First-principles data

LDA predicts that an anatase cell of 8 TiO2 units in which magnesium replaces 1 of the titanium atoms and fluorine replaces 2 of the oxygen atoms (lowest arrangement found, stress-free, space group Cm, the ideal anatase cell's axes a ≤ b) (remark: not checked against measurements) has a unit cell parameter a of 3.738 angstrom, a b-axis length of 3.806 angstrom, a lattice parameter c of 9.438 angstrom and a V/f.u. of 33.56 Å³.
r²SCAN+rVV10 predicts that wurtzite AlN with Zn on 16.7% of the cation sites and Ta on 8.33% of the cation sites (stress-free, one quasi-random Al36Zn8Ta4N48 cell) (remark: not checked against measurements) has an a lattice parameter of 3.160 angstrom and a lattice constant c of 5.041 angstrom.